DFT results

DFT (PBEsol) run on cubic BaNbO₃ finished: intrinsic (phonon-limited) resistivity along the easy transport direction at 300 K = 8.59 μΩ cm, maximum-to-minimum directional resistivity ratio = 1.00, electron-phonon resistivity at 77 K in the Ziman approximation = 0.48 μΩ cm, temperature coefficient of resistivity (TCR) due to electron-phonon scattering at 300 K = 0.501 % per K, Drude scattering time τ at 300 K = 25.0 fs, PBEsol plasma energy = 4.77 eV
r2SCAN meta-GGA run on Heusler LiNi₂Ge finished: intrinsic (phonon-limited) resistivity along the easy transport direction at 300 K = 9.48 μΩ cm
DFT (PBEsol) run on LiGa (Fd-3m) finished: intrinsic (phonon-limited) resistivity along the easy transport direction at 300 K = 37.82 μΩ cm, maximum-to-minimum directional resistivity ratio = 1.00, electron-phonon resistivity at 77 K in the Ziman approximation = 6.38 μΩ cm, temperature coefficient of resistivity (TCR) due to electron-phonon scattering at 300 K = 0.362 % per K, Drude scattering time τ at 300 K = 15.7 fs, PBEsol plasma energy = 2.87 eV
r2SCAN meta-GGA run on rock-salt ScS (Fm-3m) finished: intrinsic (phonon-limited) resistivity along the easy transport direction at 300 K = 31.75 μΩ cm
DFT (PBEsol) run on WRu₃ (P6₃/mmc) finished: intrinsic (phonon-limited) resistivity along the easy transport direction at 300 K = 15.08 μΩ cm, maximum-to-minimum directional resistivity ratio = 2.07, electron-phonon resistivity at 77 K in the Ziman approximation = 3.14 μΩ cm, temperature coefficient of resistivity (TCR) due to electron-phonon scattering at 300 K = 0.368 % per K, Drude scattering time τ at 300 K = 6.4 fs, PBEsol plasma energy = 5.75 eV
r2SCAN meta-GGA run on Li₃Ni₇P₄ (C2/m) finished: intrinsic (phonon-limited) resistivity along the easy transport direction at 300 K = 30.60 μΩ cm
r2SCAN meta-GGA run on Ba2CaSn2N2 (P21/m) finished: intrinsic (phonon-limited) resistivity along the easy transport direction at 300 K = 19.51 μΩ cm
DFT (PBEsol) run on NaCl-type ScSe finished: intrinsic (phonon-limited) resistivity along the easy transport direction at 300 K = 40.73 μΩ cm, maximum-to-minimum directional resistivity ratio = 1.00, electron-phonon resistivity at 77 K in the Ziman approximation = 7.93 μΩ cm, temperature coefficient of resistivity (TCR) due to electron-phonon scattering at 300 K = 0.349 % per K, Drude scattering time τ at 300 K = 3.2 fs, PBEsol plasma energy = 6.11 eV
r2SCAN meta-GGA run on Y₅AsS₄ (Immm) finished: intrinsic (phonon-limited) resistivity along the easy transport direction at 300 K = 24.29 μΩ cm
DFT (PBEsol) run on Li₃Cu₂Zn₄ (P3̄m1) finished: intrinsic (phonon-limited) resistivity along the easy transport direction at 300 K = 6.03 μΩ cm, maximum-to-minimum directional resistivity ratio = 1.53, electron-phonon resistivity at 77 K in the Ziman approximation = 1.10 μΩ cm, temperature coefficient of resistivity (TCR) due to electron-phonon scattering at 300 K = 0.372 % per K, Drude scattering time τ at 300 K = 12.3 fs, PBEsol plasma energy = 7.64 eV
DFT (PBEsol) run on SrNiAl₄ (Cmcm) finished: intrinsic (phonon-limited) resistivity along the easy transport direction at 300 K = 10.04 μΩ cm, maximum-to-minimum directional resistivity ratio = 3.55, electron-phonon resistivity at 77 K in the Ziman approximation = 2.91 μΩ cm, temperature coefficient of resistivity (TCR) due to electron-phonon scattering at 300 K = 0.365 % per K, Drude scattering time τ at 300 K = 12.2 fs, PBEsol plasma energy = 4.68 eV
r2SCAN meta-GGA run on Ni₅GeAs (P4/mmm) finished: intrinsic (phonon-limited) resistivity along the easy transport direction at 300 K = 22.31 μΩ cm
DFT (PBEsol) run on MgCoZn (P4̄m2) finished: intrinsic (phonon-limited) resistivity along the easy transport direction at 300 K = 14.31 μΩ cm, mean spin polarisation of the phonon-limited current = 76 %, magnitude of the mean phonon-limited current spin polarization = 76 %, maximum spin polarization of the phonon-limited current over all directions = 78 %
DFT (PBEsol) run on Nb₃GaC₂ (P6₃/mmc) finished: intrinsic (phonon-limited) resistivity along the easy transport direction at 300 K = 39.42 μΩ cm, maximum-to-minimum directional resistivity ratio = 1.96, electron-phonon resistivity at 77 K in the Ziman approximation = 4.28 μΩ cm, temperature coefficient of resistivity (TCR) due to electron-phonon scattering at 300 K = 0.460 % per K, Drude scattering time τ at 300 K = 13.2 fs, PBEsol plasma energy = 2.81 eV
r2SCAN meta-GGA run on HfIrCu (Cmcm) finished: intrinsic (phonon-limited) resistivity along the easy transport direction at 300 K = 20.11 μΩ cm
DFT (PBEsol) run on Ta₂Nb₂C₃ (C2/m) finished: intrinsic (phonon-limited) resistivity along the easy transport direction at 300 K = 18.30 μΩ cm, maximum-to-minimum directional resistivity ratio = 1.18, electron-phonon resistivity at 77 K in the Ziman approximation = 2.08 μΩ cm, temperature coefficient of resistivity (TCR) due to electron-phonon scattering at 300 K = 0.433 % per K, Drude scattering time τ at 300 K = 13.4 fs, PBEsol plasma energy = 4.31 eV